indium gallium oxide In3Ga5O12 in Ia-3d, Ga and In on each other's sites, charge: 0 | DFT-r2SCAN | formation energy of a pair of neighbouring anti-site defects 1.72 eV